Computed values

When Li3DyS3 (Pm) is calculated with a learned potential, the energy of the lowest competing structure found in a search relative to this crystal (both relaxed with a machine-learning potential, not DFT) is -20 meV/atom.

When ZrMn4P2 (P42/mnm) is calculated with a learned potential, the energy of the lowest competing structure found in a search relative to this crystal (both relaxed with a machine-learning potential, not DFT) is 130 meV/atom.